Computed values

Calculations on HgPbSe2 (P3m1) with PBE+D3(BJ) yield a volume of 34.4 Å³ per atom.

With DFT-r2SCAN, we obtain for NbTiCN (Cm) a volume of 10.4 Å³ per atom.